Compound, Space group, measured, Method, Formation energy [eV per atom]
KNp(SO4)2, P-1, -, r²SCAN+U, -2.3
V2PmCs3O8, "P-3m1, trigonal", -, r²SCAN, -2.8
Co19Y5, "R-3m, rhombohedral", -, r²SCAN, -0.1
C12H11Br2HgN3O2, P-1, -, r²SCAN+rVV10, -0.2
NiTa2B3, "Fmmm, orthorhombic", -, r²SCAN, -0.7
CuIrMg2, "P4/mmm, tetragonal", -, r²SCAN, -0.2
Ca6Pd5Au, Immm, -, r²SCAN, -0.7
Ni6ZrHf, "P63/mmc, hexagonal", -, r²SCAN, -0.5
LiPF, "P-3m1, trigonal", -, r²SCAN+rVV10, -2.0
Y2MnNi3P4, P-4m2, -, r²SCAN, -1.0
Al2PdBa, "Cmcm, orthorhombic", -, r²SCAN, -0.6
CaC2, C2/m, "CaC2 (C11, I4/mmm): formation enthalpy = -59.8 kJ/mol (298 K)", r²SCAN, -0.1